| formula | system | method | remark | result |
|---|---|---|---|---|
| amorphous InGaZnO4 with a surface OH density of 6.9 nm⁻² | band of the Al-Cl stretch of Cl bonded to Al (one mode per cell) at the reacting site before the step O-H* + O-AlCl2* → (O)2AlCl* + HCl (earlier: AlCl3 monomer binds at O-H and loses Cl as HCl), 1.2 nm² cell | GGA-PBEsol | one small patch, and a learned potential made the glass; other bonds also changed, which the equation doesn't show | ⟨d⟩ of the stretching bonds 2.103 Å |
| β-ZrF4(100) | ligand transfer F* + SOCl2 → Cl* + SOFCl, which hands Cl to a top Zr atom (originally bonded to 6 F), 1.54 nm² cell | r2SCAN+rVV10 | - | d_Cl-Zr (new bond, product) 2.32 Å |